When AsBiGaIn (Pmm2, orthorhombic) is calculated with RPBE (remark: doubtful), the average DOS within approximately ±0.2 eV of the Fermi level is 0.076 states/eV per atom.

We ran DFT (PBEsol) on Mn2IrCoGe2 (P-6m2) (+2% biaxial strain in the (0001) plane) and found that its average DOS within approximately ±0.2 eV of the Fermi level is 0.724 states/eV per atom, its spin polarization near the Fermi level is -3.18 %, its maximum atom-resolved spin moment is 2.774 μ_B, its elastic strain energy is 13.89 meV per atom and its mean biaxial stress (tension positive) is 8.200 GPa.

We ran r2SCAN meta-GGA on rock-salt zirconium monocarbide ([001] axis strained uniaxially by +4.5%) and found that its average DOS within approximately ±0.2 eV of the Fermi level is 0.136 states/eV per atom.

We ran DFT (PBE) on BiClFe (Pmn2_1, orthorhombic) and found that its average DOS within approximately ±0.2 eV of the Fermi level is 0.748 states/eV per atom, its spin polarization near the Fermi level is -37.16 % and its maximum atom-resolved spin moment is 2.563 μ_B.

We ran DFT-LDA on NbScSi2 (Pmc2_1, orthorhombic) and found that its average DOS within approximately ±0.2 eV of the Fermi level is 0.266 states/eV per atom.

We ran WC on InAuO (Cmme) and found that its average DOS within approximately ±0.2 eV of the Fermi level is 0.072 states/eV per atom.

We ran r2SCAN+rVV10 on N4NbTi3 (P4/mmm, tetragonal) and found that its average DOS within approximately ±0.2 eV of the Fermi level is 0.414 states/eV per atom.

When ordered TiNiGe0.5Si1.5 (Pm, monoclinic) is calculated with r2SCAN+rVV10, the average DOS within approximately ±0.2 eV of the Fermi level is 0.579 states/eV per atom.

We ran r2SCAN meta-GGA on Fe6GePt (P4/mmm, tetragonal) and found that its average DOS within approximately ±0.2 eV of the Fermi level is 0.747 states/eV per atom, its spin polarization near the Fermi level is -58.34 % and its maximum atom-resolved spin moment is 2.954 μ_B.

We ran DFT (PBEsol) on SiGe (Iba2) (+3.6% biaxial strain in the (001) plane) (remark: doubtful) and found that its average DOS within approximately ±0.2 eV of the Fermi level is 0.144 states/eV per atom.

We ran DFT (PBEsol) on Co4IrPdPt2 (P2/m, monoclinic) and found that its average DOS within approximately ±0.2 eV of the Fermi level is 1.129 states/eV per atom, its spin polarization near the Fermi level is -51.30 % and its maximum atom-resolved spin moment is 1.893 μ_B.

We ran BLYP on A15 V3Ga (Pm-3n) and found that its average DOS within approximately ±0.2 eV of the Fermi level is 1.958 states/eV per atom.